compound; symmetry; system; experiment; theory; remark; result
TaW₅; Cmmm, orthorhombic; -; -; HSE; -; Debye temperature from elastic constants 362.9 K
ordered AlTa₀.₅Nb₀.₅O₄; Immm, orthorhombic; -; -; r2SCAN-L; -; calculated Eg 1.71 eV
Hg₃PbS₄; I-42m, tetragonal; -; -; r²SCAN; -; atomic volume 28.2 Å³/atom
CdMg₂O₃; P4₂/mmc, tetragonal; at the lattice parameters of Mg₂ZnO₃; -; r²SCAN; -; "mean NN distance 1.934 Å; ⟨d⟩ from the Cd site to its 4 NNs 2.090 Å"
BiO₂Sc₂; I4/mmm, tetragonal; at the lattice parameters of Y₂BiO₂; -; GGA-PBEsol; -; "mean NN distance 2.426 Å; ⟨d⟩ from the Sc site to its 4 NNs 2.121 Å"
WSi2C3; Imm2; +1.5% uniaxial strain along [001], other dimensions held; -; r²SCAN; -; "density of states within about 0.2 eV of the Fermi energy 0.367 states/eV per atom; energy relative to the unstrained structure 2.778 meV per atom; applied uniaxial stress (σ > 0 for tension) 5.165 GPa"
Cd₂OS; P3m1, trigonal; -; -; optPBE-vdW; -; lowest optical-branch frequency at the BZ center (negative for an imaginary mode) 41.82 cm^-1
NaLa2TaS4O2; P1; -; -; MACE-MPA-0 (machine-learned potential); doubtful; formation energy from the elements -2.17 eV per atom
HfI₆Ru; P-31m, trigonal; +1.5% (0001) biaxial strain, out-of-plane dimension fixed; -; HISS; -; calculated Eg 3.01 eV
AgMgSn₂; P4/mmm, tetragonal; -; -; DFT-LDA; -; "density of states within about 0.2 eV of the Fermi energy 0.368 states/eV per atom; average Fermi velocity 10.16 10⁵ m/s"
Ge₄Ni₂Pd; R-3m, rhombohedral; -; -; r2SCAN+rVV10; -; formation energy from the elements -0.24 eV per atom
Bi₂S₃; R-3c, rhombohedral; ε_[0001] = -0.8%, uniaxial; Bi2S3 (Pnma): smallest direct gap 1.7 eV (electrodeposited film); HSE; -; "calculated minimum direct band gap 2.095 eV; energy relative to the unstrained structure 0.152 meV per atom; applied uniaxial stress (σ > 0 for tension) -0.216 GPa"
N₂PTl; Fd-3m, cubic; -; -; PET-MAD-S 1.6 (machine-learned potential); -; formation energy from the elements -0.18 eV per atom
AlBaF₆; Fm-3m, cubic; -; -; HSE; -; density of states within about 0.2 eV of the Fermi energy 1.768 states/eV per atom
ordered Cd₀.₂Hg₀.₄Zn₀.₄Se; R3m, rhombohedral; -; -; r²SCAN; -; atomic volume 26.6 Å³/atom
MgAl2B2O7; R32; -; -; HSE; -; calculated minimum direct band gap 6.540 eV
BCNb₂; Amm2, orthorhombic; -; -; r²SCAN; -; lowest optical-branch frequency at the BZ center (negative for an imaginary mode) 111.4 cm^-1
ordered Cs₀.₅Na₀.₅CdP; P-3m1, trigonal; -; -; r²SCAN; -; "lattice thermal conductivity at 300 K, averaged over x, y and z 0.850 W m⁻¹ K⁻¹; lattice contribution to the thermal conductivity normal to the c axis at 300 K 1.072 W m⁻¹ K⁻¹; lattice thermal conductivity κL along c at 300 K 0.406 W m⁻¹ K⁻¹; isotopically pure lattice thermal conductivity κ_pure at 300 K, averaged over x, y and z 0.852 W m⁻¹ K⁻¹"
B2NP; P-4m2; at 4 GPa; -; LAK; -; atomic volume 8.6 Å³/atom
S₅SeSn₃; P31m, trigonal; ε_biax = -1.5% in the (0001) plane; -; PET-OMAD-S+D3(BJ) (machine-learned potential); -; atomic volume 21.2 Å³/atom
ordered Hf₀.₇₅Zr₀.₂₅O₂; P2/m, monoclinic; -; -; mBJ; -; electron band mass 1.31 mₑ
BaAg2SiSe4; I-42m; -; -; TASK; -; mh* (harmonic average over directions) 0.459 mₑ
Cu₃Ir₂Pt; P-6m2, hexagonal; +2.25% (0001) biaxial strain, out-of-plane dimension fixed; -; r²SCAN; without LO-TO splitting; highest Γ-point phonon frequency 219 cm^-1
SrV2O6; C2/m; -; -; r²SCAN; doubtful; electron band mass 7.87 mₑ